With optB88-vdW, we obtain for ThCr2Si2-type Ru2BaAs2 a density of states within about 0.4 eV of the Fermi level of 0.419 states/eV per atom.
With PET-OMat-S+D3(BJ) (machine-learned potential), we obtain for the (110) facet of orthorhombic MgHN in Ama2 (3.5 Å film) a surface energy of 1.19 J/m2.
With r2SCAN meta-GGA, we obtain for the (111) surface of Y6Al2C in Fm-3m (16.6 Å film) a density of states within about 0.2 eV of the Fermi level of 0.635 states/eV per atom.
With r2SCAN meta-GGA, we obtain for the (010) surface of Ge5S2SeTe2 in Cm (7.9 Å film) an electron affinity of 4.34 eV.
With HSE06 hybrid DFT, we obtain for the (010) surface of FeNi5 in Cmmm (10.4 Å film) (remark: doubtful: the run may have ended in a false, metastable or unconverged electronic or spin state) a work function of 4.34 eV.
With r2SCAN meta-GGA, we obtain for the (110) facet of tetragonal InIrY2 in P4/mmm (4.9 Å film) a mean distance to the nearest neighbour of 2.882 Å, a distance between the film's outermost nuclei of 2.568 Å and a shortest distance between two atoms of 2.750 Å.
Calculations on the (010) facet of monoclinic AlGa2NAs2 in Cm (3.7 Å film) with HISS yield an ionization energy of 6.38 eV.
With HSE06 hybrid DFT, we obtain for a neutral Rh monovacancy in tetragonal Co2RhNb in P4/mmm (32-atom cell) a density of states within about 0.4 eV of the Fermi level of 0.357 states/eV per atom.
Calculations on a neutral Cd monovacancy (site 4 of 5) in monoclinic ZnCd5S6 in Pm (24-atom cell) with DFT (PBEsol) (remark: doubtful) yield a net spin moment of the cell of 0.258 μB and a largest spin moment on one atom of 0.072 μB.
With DFT (PBEsol), we obtain for a (110) film of CrGdO4 (about 10 Å thick, with Se for the outermost O) a density of states within about 0.2 eV of the Fermi level of 0.563 states/eV per atom, a spin polarisation near the Fermi level of 99.16 % and a largest spin moment on one atom of 6.886 μB.
With vdW-DF-cx, we obtain for neutral P on the In site (site 4 of 7) in orthorhombic AlIn7PAs7 in Pmm2 (32-atom cell, from the pure elements) (remark: doubtful: it includes the strain energy of another functional's geometry) a defect formation energy of 2.03 eV.
Calculations on a substitutional S impurity at the Sn site in antiperovskite SnBa3O (1 in 7) with r2SCAN meta-GGA yield a lattice constant a of 5.442 Å, a mean distance from the doped site to its 12 nearest neighbours of 3.897 Å and a change in volume per atom of -1.439 %.
With r2SCAN+D3(BJ)-ATM, we obtain for tetragonal AlLa2SrO in P4/mmm a density of states within about 0.4 eV of the Fermi level of 0.475 states/eV per atom.
Calculations on a neutral K monovacancy in trigonal NaKCsP in P-3m1 (32-atom cell, from the pure elements) with SevenNet-l3i5 (machine-learned potential) yield a defect formation energy of 0.52 eV.
Calculations on a neutral Au monovacancy (site 5 of 5) in tetragonal GaAg3Au12 in P4/mmm (32-atom cell, from the pure elements) with PET-MAD-S 1.6 (machine-learned potential) yield a defect formation energy of 0.28 eV.
Calculations on Ca2TaIr4Si3 in P-4m2 with r2SCAN meta-GGA yield a density of states within about 0.4 eV of the Fermi level of 0.487 states/eV per atom.
Calculations on tetragonal Rh2IrTi3 in P4/mmm with DFT (PBEsol) yield a volume of 14.5 Å³/atom.
With r2SCAN-L, we obtain for a neutral N monovacancy (site 6 of 6) in orthorhombic AlScN2 in Pmm2 (48-atom cell) (remark: doubtful) a net spin moment of the cell of 0.265 μB and a largest spin moment on one atom of 0.024 μB.
With r2SCAN meta-GGA, we obtain for a neutral Ir-on-Zr antisite (15-fold site) in Zr10IrSb5 in C2 (32-atom cell) a mean outward shift of the defect site's first shell of neighbours of -0.021 Å and a largest shift of a host atom of 0.203 Å.
With PBEsol+DMFT, we obtain for a neutral Pt vacancy (next to 8 Pt, 2 V and 2 Zr) in ZrVPt6 in P4/mmm (32-atom cell) a largest lasting moment of a d shell in the paramagnet of 1.650 μB and a largest instantaneous moment of a d shell of 2.342 μB.
With WC, we obtain for the (10-11) facet of rhombohedral InZn2La4 in R-3m (8.9 Å film) a density of states within about 0.2 eV of the Fermi level of 0.989 states/eV per atom.
With mTASK, we obtain for the (010) facet of monoclinic SnAuSbTe3 in P21/m (4.3 Å film) a computed band gap of 1.36 eV.
With PET-OMat-S (machine-learned potential), we obtain for cubic InFe2Nb in Fm-3m a bulk modulus of 180 GPa.
Calculations on rhombohedral VHf2Se6 in R-3 with HSE12s yield a net moment of 0.18 μB/atom.
With DFT (PBEsol), we obtain for tetragonal Sn2ZnTm in P4/nmm a net moment of 0.30 μB/atom.
With HSE03, we obtain for the (11-20) facet of trigonal Pt2RhRu3 in P3m1 (8.1 Å film) a work function of 4.81 eV.
With r2SCAN+rVV10, we obtain for rhombohedral Ge4Te3Se in R-3m (remark: doubtful: it includes the strain energy of another functional's geometry) an energy of mixing from GeTe and GeSe in the R-3m structure of 6.614 meV/atom.
With SOGGA, we obtain for the (100) facet of orthorhombic AuSrP in Immm (8.6 Å film) (remark: doubtful: it includes the strain energy of another functional's geometry) a surface energy of 1.00 J/m2.
With r2SCAN+D3(BJ), we obtain for neutral Zn on the Hg site (site 1 of 3) in orthorhombic Zn3Hg4CdTe8 in Cmm2 (32-atom cell, from the pure elements) (remark: doubtful: it includes the strain energy of another functional's geometry) a defect formation energy of -0.60 eV.
With DFT (PBEsol), we obtain for the (010) facet of monoclinic BiAs3Se6 in P21/m (7.7 Å film) an electron affinity of 4.62 eV.
With PET-OMAD-S+D3(BJ) (machine-learned potential), we obtain for the (100) facet of monoclinic Al2In3AsSb4 in C2 (19.8 Å film) a surface energy of 0.88 J/m2.
Calculations on monoclinic Mg2Ge2Se2STe3 in Cm with r2SCAN meta-GGA yield a mean distance from Se to its 3 nearest neighbours of 2.740 Å and a mean distance from S to its 3 nearest neighbours of 2.533 Å.